Computed values

## Zr2V3Si4 (P2_1/c)
r2SCAN meta-GGA results
mean Bader charge (Zr): 1.42 e
mean Bader charge (V): 0.82 e
mean Bader charge (Si): -1.32 e